Calculations on Ru (elemental ruthenium) (Fm-3m) (in tension along [221], other stresses relaxed) with r²SCAN (remark: past the first instability in r2SCAN) yield a separation of the neighboring ruthenium atoms pulled apart most under tensile loading to 17.5% strain of 3.147 Å.